First-principles data

Calculations on Au₂CuAgIn₄Te₈ (Amm2, orthorhombic) with r2SCAN yield a formation energy of -0.3 eV/atom.

Calculations on Mg₄La₂IrRh (Amm2, orthorhombic) with TM (remark: doubtful: it includes the strain energy of another functional's geometry) yield a formation energy of -0.4 eV/atom.

With HSE06, we obtain for CoPtCu (I4mm, tetragonal) (remark: doubtful: it includes the strain energy of another functional's geometry) a formation energy of -0.2 eV/atom.

Calculations on In3GaSe2S2 (Pm) with rev-vdW-DF2 yield a formation energy of -0.6 eV/atom.

With HSE06, we obtain for Pd6Au5Ag (P2/m) (remark: doubtful: it includes the strain energy of another functional's geometry) a formation energy of -0.1 eV/atom.

Calculations on BaNi₃Ga₂ (P1̄, triclinic) with HSE06 (remark: doubtful: it includes the strain energy of another functional's geometry) yield a formation energy of -0.3 eV/atom.

Calculations on Y₂RhAl₄Ge₂ (I4/mmm, tetragonal) with r²SCAN+SOC (remark: doubtful: it includes the strain energy of another functional's geometry) yield a formation energy of -0.8 eV/atom.

With optPBE-vdW, we obtain for Ni₈Cu₂Au (C2/m, monoclinic) (remark: doubtful: it includes the strain energy of another functional's geometry) a formation energy of 0.1 eV/atom.

Calculations on Fe2CoGe (F-43m) with r²SCAN+rVV10 yield a formation energy of -0.1 eV/atom.

Calculations on Mo₃Zn₂N (P4₁32, cubic) with SevenNet-0+D3(BJ) (machine-learned potential) yield a formation energy of -0.3 eV/atom.

Calculations on Rb₂PbSnGeSe₄ (Cm, monoclinic) with PET-OMat-S (machine-learned potential) yield a formation energy of -0.7 eV/atom.

Calculations on Y₂GeCl₂ (R3̄m, rhombohedral) with vdW-DF (remark: doubtful: it includes the strain energy of another functional's geometry) yield a formation energy of -1.9 eV/atom.

With HSE06, we obtain for MgBi2O4 (C2/m) a formation energy of -1.5 eV/atom.

Calculations on Rb₂CuAuCl₆ (I4/mmm, tetragonal) with PBEsol yield a formation energy of -1.1 eV/atom.

With MACE-MPA-0 (machine-learned potential), we obtain for lead orthosilicate (Pb₂SiO₄) (Pnma, orthorhombic) a formation energy of -2.0 eV/atom. Experiment gives Pb2SiO4 (phase not stated) a formation enthalpy of -1309 kJ/mol (298.16 K, crystalline).

With PET-OMAD-S+D3(BJ) (machine-learned potential), we obtain for Sn₂BiSbSe₅ (Cm, monoclinic) a formation energy of -0.3 eV/atom.

Calculations on Y₄SeS₂ (R3̄m, rhombohedral) with PBEsol yield a formation energy of -1.8 eV/atom.

With PET-OMAD-S (machine-learned potential), we obtain for BaSrNCl (R3m) a formation energy of -1.5 eV/atom.

With PET-OMat-S (machine-learned potential), we obtain for Fe2Co4NiPd3 (P1) a formation energy of 0.0 eV/atom.

Calculations on Rb₂CdPb (Cmcm, orthorhombic) with LDA (remark: doubtful: it includes the strain energy of another functional's geometry) yield a formation energy of -0.2 eV/atom.

Calculations on NaTl₂CrCl₆ (P3̄m1, trigonal) with r2SCAN yield a formation energy of -1.5 eV/atom.

Calculations on antipolar orthorhombic zirconium dioxide with SevenNet-0 (machine-learned potential) yield a formation energy of -3.4 eV/atom. In the lab, ZrO2 (α, P21/c) shows a formation enthalpy of -1097.5 kJ/mol, or -3.7915 eV/atom (298 K).

Calculations on Sn₂Se₃Te (Pm, monoclinic) with r²SCAN+D3(BJ)-ATM+SOC (remark: doubtful: it includes the strain energy of another functional's geometry) yield a formation energy of -0.3 eV/atom.

Calculations on Ti₃Sn₅O₁₆ (C2, monoclinic) with SevenNet-0 (machine-learned potential) yield a formation energy of -2.2 eV/atom.